Calculated properties

A (1 0 0) slab of orthorhombic La₃Pd (space group Pnma) (film 3.6 angstroms in thickness) was studied in r2SCAN, where its surface formation energy equals 1.02 J m-2.
A (0 1 0) slab of orthorhombic LaYNiCu (space group Amm2) (film 11.3 angstroms in thickness) was studied in r2SCAN, where its surface formation energy equals 1.13 J m-2.
A (1 0 1) slab of tetragonal Rb₂PdI₆ (space group I4/m) (film 19.0 angstroms in thickness) was studied in LDA (remark: doubtful: it includes the strain energy of another functional's geometry), where its surface formation energy equals 0.16 J m-2.
Within vdW-DF2, a (0 1 0) slab of orthorhombic Cr₄Ni (space group Fmmm) (film 7.7 angstroms in thickness) (remark: doubtful: it includes the strain energy of another functional's geometry) is found to have a surface formation energy of 2.37 J m-2.
A (1 1 0) slab of tetragonal LaYAgZn (space group P4mm) (film 10.2 angstroms in thickness) was studied in PET-MAD-S 1.6 (machine-learned potential), where its surface formation energy equals 0.93 J m-2.
Within PBEsol, a (1 1 0) slab of cubic MgNbCo₂ (space group Fm3̄m) (film 8.4 angstroms in thickness) is found to have a surface formation energy of 2.01 J m-2.
Within HSE06, a (1 1 0) slab of cubic RhPdNiAl (space group F4̄3m) (film 6.3 angstroms in thickness) (remark: doubtful: it includes the strain energy of another functional's geometry) is found to have a surface formation energy of 1.33 J m-2.
A (0 1 0) slab of orthorhombic Mg₂Y₃Au₃In (space group Amm2) (film 19.5 angstroms in thickness) was studied in r2SCAN+D3(BJ)+SOC (remark: doubtful: it includes the strain energy of another functional's geometry), where its surface formation energy equals 1.67 J m-2.